First-principles data

According to r2SCAN+rVV10, digallium pentatelluride in I4/m has a formation energy of -0.29 eV per atom.

At the r²SCAN level, CsRh3O6 in P-4 shows a formation energy of -1.10 eV per atom.

According to r2SCAN+rVV10, the (0001) surface of Ni6GaTe8Br3 in P-3m1 has a work function φ of 6.02 eV.

At the r²SCAN level, lithium zirconium nitride (Li31Zr16N31) in P3m1 shows a calculated density of 4.33 g/cm^3, an E_compound − E_competing phases of 23 meV atom⁻¹ and an atomization energy per atom of 4.99 eV per atom.

According to r²SCAN, Ge11Si5O32 in Cmmm has a calculated density of 5.70 g/cm^3, an E_compound − E_competing phases of 59 meV atom⁻¹ and an atomization energy per atom of 5.40 eV per atom.

At the HSE06, as a correction to r2SCAN level, the (110) surface of MnGe2O6 in P42/mnm shows an ionisation energy calculated with HSE06 of 9.07 eV and an EA (HSE06) of 6.07 eV.

According to r²SCAN, the (001) face of barium titanium nitride (BaTiN2) in P4/nmm has a surface energy γ of 0.41 J/m².

At the r2SCAN+rVV10 level, the (010) face of silver zinc tin sulfide in Pm shows a surface energy γ of 0.53 J/m².

At the r²SCAN level, manganese mononitride in P63/mmc shows a G of 104 GPa and a Young's modulus (Y) of 266 GPa.

At the r²SCAN level, TiCl2F2 in I41/a shows a G of 6 GPa and a Young's modulus (Y) of 15 GPa.

At the r²SCAN level, barium tetragermanate in C2 (treated as non-magnetic) shows a formation energy of -2.07 eV per atom.

According to r2SCAN+rVV10, gallium aluminum telluride (Ga3AlTe4) in P3m1 has a formation energy of -0.42 eV per atom.

According to r²SCAN, nickel palladium silicide (NiPd2Si3) in Pnma has a G of 71 GPa and a Young's modulus (Y) of 188 GPa.

According to r2SCAN+rVV10, the (010) surface of BaSnSeS in P21/c has a surface energy γ of 0.33 J/m².

At the r2SCAN+rVV10 level, the (103) face of niobium arsenide in I41md shows a surface energy γ of 2.24 J/m².

At the r2SCAN+rVV10 level, the (11-23) surface of Ba7Bi2O12 in R32 (remark: may be polar) shows a surface energy γ of 0.96 J/m².

According to r2SCAN+rVV10, the (10-1) face of AlZn12MgLiGeF32 in P1 has a surface energy γ of 0.61 J/m².

According to r2SCAN+U, NiTeO3 in R-3 has a magnetization M of 0.00 Bohr magnetons per atom.

According to r²SCAN, the (01-11) face of barium niobium oxide (Ba4Nb2O9) in P321 has a surface energy γ of 0.84 J/m².

At the HSE level, K2TiO4 in Cmcm shows an atomic volume of 14.9 A^3/atom.

In experiments on SnO2 (rutile, P42/mnm), the electronic permittivity is 4. According to r²SCAN, columbite-type tin dioxide has an optical dielectric constant calculated with r2SCAN of 4.18.

According to r2SCAN+rVV10, CsAgHfTe2Se in P21/m has a formation energy of -1.08 eV per atom.

At the r²SCAN level, calcium niobium oxide (CaNb2O4) in Cmm2 shows a formation energy of -2.93 eV per atom.

According to r2SCAN+rVV10, Be2GeSiAs4 in P21 has a formation energy of -0.26 eV per atom.

According to the study of doping limits (r2SCAN+rVV10, against HSE06's band edges), K8Mg7RuF24 in Pm-3m has a depth of the n-type pinning level below the bottom of the conduction band of 3.79 eV.

According to r²SCAN, PbHfO3 in R-3 has a calculated density of 8.27 g/cm^3, an E_compound − E_competing phases of 56 meV atom⁻¹ and an atomization energy per atom of 6.26 eV per atom.

At the r²SCAN level, Sr7Ge2S6 in Fmm2 shows a formation energy of -1.92 eV per atom.

Experiment gives Ag2SrGeS4 (I-42m) a density of 4.688 g/cm³ (tetragonal, calculated from X-ray cell). According to r²SCAN, Ag2SrGeS4 in I-42m has a calculated density of 4.64 g/cm^3, an E_compound − E_competing phases of -21 meV atom⁻¹ and an atomization energy per atom of 3.77 eV per atom.

According to r²SCAN, CoPt2Cu intermetallic in P4/mmm has a calculated density of 15.89 g/cm^3, an E_compound − E_competing phases of -8 meV atom⁻¹, an atomization energy per atom of 5.17 eV per atom and a DOS(E_F) of 0.64 per eV per atom.

According to r²SCAN, thallium lead aluminum oxide (Tl3PbAl7O13) in R3c has a formation energy of -2.58 eV per atom.

At the r2SCAN+rVV10 level, NiPSe in Pbcn shows an incompressibility of 69 GPa.

According to HSE, Mo7Sb8S14 in P3 has a theoretical band gap of 0.78 eV.